- HfN$_{2}$OSi (No. 9): LDA (remark: doubtful) hole effective mass (harmonic mean over directions) 1.843 m_0
- AlB$_{4}$N$_{5}$ (No. 160), (10-10) biaxial strain, ε = -1%: PBE hole effective mass (harmonic mean over directions) 1.021 m_0